Computed values

[MoO(C2O4)(OH)(H2O)2] in water, distorted octahedral, doublet, ligand bound by 2 carboxyl O; ligand, in any protonation state: oxalate / B3LYP-D4/C-PCM with no outer waters / shortest bond length from Mo to the ligand's carboxyl O: 2.018 Å / longest bond length from Mo to the ligand's carboxyl O: 2.063 Å / bond length from Mo to oxo: 1.673 Å / bond length from Mo to hydroxide: 1.920 Å / shortest bond length from Mo to water: 2.153 Å / longest bond length from Mo to water: 2.366 Å